DFT results

r²SCAN predicts that LaAg3Al [I4mm] has a density of states within about 0.4 eV of the Fermi level of 0.688 states/eV per atom. HSE12s predicts that Ga_Al in LaPtNiAl [R3m] (1 in 8) has a density of states within about 0.4 eV of the Fermi level of 0.483 states/eV per atom. r²SCAN gives NbPtGe [P2_1/m] a density of states within about 0.4 eV of the Fermi level of 0.473 states/eV per atom. GGA-PBEsol predicts that a neutral B interstitial in Ti3Al [I4/mmm] (36-atom cell) has a density of states within about 0.4 eV of the Fermi level of 1.045 states/eV per atom. optB88-vdW gives Nb2Mo3S7Se3 [Cm] a density of states within about 0.4 eV of the Fermi level of 0.277 states/eV per atom. HSE gives N_O (site 2 of 6) in MoW2O8 [Amm2] (6.25% N) a density of states within about 0.4 eV of the Fermi level of 0.136 states/eV per atom. HSE12s predicts that Va_C^{0} (site 1 of 8) in Ta4MoSi3C8 [P3m1] (48-atom cell) has a density of states within about 0.4 eV of the Fermi level of 0.358 states/eV per atom. HSE predicts that As substituting for Sn in IrSn2 [Fm-3m] (1 in 16) has a density of states within about 0.4 eV of the Fermi level of 0.348 states/eV per atom. r²SCAN predicts that Fe2Pd2Ni3Pt3 [P1] has a density of states within about 0.4 eV of the Fermi level of 0.743 states/eV per atom, a spin polarisation near the Fermi level of -55.49 %, a largest spin moment on one atom of 3.328 μB and an energy of mixing from FePdNi3 and FePdPt3 in the P-1 structure of -35.27 meV/atom. GGA-PBEsol gives Zn_In in La6In2NO [Fm-3m] (1 in 8) a density of states within about 0.4 eV of the Fermi level of 0.614 states/eV per atom. WC predicts that a neutral W vacancy in VW [Pm-3m] (32-atom cell) has a density of states within about 0.4 eV of the Fermi level of 0.924 states/eV per atom. GGA-PBEsol predicts that C_i^{0} in Ca3Cu4 [R-3] (28-atom cell) has a density of states within about 0.4 eV of the Fermi level of 0.477 states/eV per atom.